Calculated properties

r2SCAN on HSE06 geometries predicts that the germanium–lithium complex (Ge_Ga–Li_Ga) in α-gallium mononitride (charge 0, spin 1/2, about Cs symmetry, nucleus: Ga with 4 N at 1.93 to 1.95 Å, 1.94 Å from the atom with the most spin) (remark: the isotropic part lacks core polarization; in a test radical the isotropic part was over 25% off the all-electron value) has a Fermi contact term for ⁶⁹Ga of -96.2 MHz and a dipolar hyperfine coupling T(⁶⁹Ga) (A∥ = A_iso + 2T) of -0.68 MHz.